First-principles data

cubic rubidium zinc fluoride, (110)-plane biaxial strain: +2% by DFT (PBEsol) → elastic strain energy 4.096 meV/atom
Sn4SiGe3 (P3m1), (0001)-plane biaxial strain: +1.5% by DFT (PBE) → elastic strain energy 4.194 meV/atom, mean in-plane normal stress in the tension-positive convention 1.540 GPa